DFT results

At the DFT-PBEsol level, CoCu5 (Pm) shows a longitudinal sound velocity vl (polycrystalline) of 5.281 km/s, a polycrystalline transverse sound velocity of 2.598 km/s and an elastic Debye temperature θD of 388.6 K.